Nb$_2$Cr (space group I4/mmm), neutral interstitial H atom (H$_\text{i}$), 27-atom cell, Cr-rich by SOGGA (remark: doubtful: it includes the strain energy of another functional's geometry) => energy of formation -0.5 eV